h-BN, Mg_B–Hᵢ complex, at the measured lattice, charge +1, spin 1/2, about C1 symmetry, nucleus: B with 3 N at 1.44 Å, 1.44 Å from the atom with the most spin / HSE06 / ¹¹B nuclear quadrupole coupling eQV_zz/h 3.74 MHz / electric field gradient asymmetry parameter 0.18 / atomic spin population (Voronoi partitioning) -0.002 electrons / s contribution to the site's PAW-sphere spin magnetisation -0.004 electrons / PAW-sphere p spin population of the atom -0.007 electrons